Neutral antisite Si on the Co sublattice (Si_Co) in DyCo2Si2 (I4/mmm, No. 139) (pure-element reservoirs, 25-atom supercell) was studied in DFT-PBEsol, where its formation energy equals 1.1 eV.
Au substituting for Zn in Ag2ZnSiO4 (Pc) (1 in 4) was studied in DFT-r2SCAN, where its substitution energy equals 4.4 eV.
Ga2SeTe2(010) (Cc, No. 9) (10.5 Å thick film) was studied in DFT (LDA), where its ionization potential equals 5.3 eV.
Within DFT-HSE06, FePt3(10-11) (P63/mmc, No. 194) (9.7 Å thick film) is found to have a density of states within about 0.2 eV of the Fermi level of 0.464 states/eV per atom, a spin polarisation near the Fermi level of -23.04 % and a largest spin moment on one atom of 3.831 μB.
RhSnTe (P21/c, No. 14) was studied in vdW-DF3-opt2 (remark: doubtful: the gap is so narrow that the bands may be crossed or inverted), where its calculated band gap equals 0.1 eV.
Neutral C at an interstitial site (C_i) in Zr4FeGa (P4/mcc, No. 124) (simulation box of 24 atoms) was studied in rMS-RPBEl, where its density of states within about 0.4 eV of the Fermi level equals 1.077 states/eV per atom.
Within DFT-r2SCAN, Ti2CoIn(110) (C2/m, No. 12) (9.0 Å thick film) is found to have a calculated band gap of 0.0 eV.
ScZrCu4Ga2(11-20) (P-6m2, No. 187) (6.2 Å thick film) was studied in DFT-r2SCAN, where its surface energy equals 1.8 J/m2.
Ca5MgTe5S (Cm, No. 8) was studied in SevenNet-l3i5 (machine-learned potential), where its formation energy equals -1.6 eV/atom.
TiW5AlCu (Pmm2, No. 25) was studied in DFT-r2SCAN, where its density of states within about 0.4 eV of the Fermi level equals 0.840 states/eV per atom and its energy of mixing from TiW5Al2 and TiW5Cu2 in the P-4m2 structure equals 18.73 meV/atom.
Within GFN1-xTB (tight binding), Cu substituting for Ge in hexagonal-diamond Ge (P63/mmc) (1 in 48) is found to have a calculated gap between filled and empty levels of 0.000 eV.
BaIr4In6(100) (I-42m, No. 121) (10.5 Å thick film) was studied in MS-PBEl, where its work function equals 3.9 eV.